Simulation summary

[r2SCAN meta-GGA] AuSn on top of 6H-SiC(000-1): interface energy per unit area = 1.56 J/m^2
[r2SCAN meta-GGA] Ti3SiC2 on top of AlGaAs2(110): interface energy per unit area = -0.56 J/m^2
[r2SCAN meta-GGA] Ti5Sn3 on top of 6H-SiC(000-1): interface energy per unit area = 1.24 J/m^2
[r2SCAN meta-GGA] ScAg4 on top of ZnO(000-1): interface energy per unit area = -1.57 J/m^2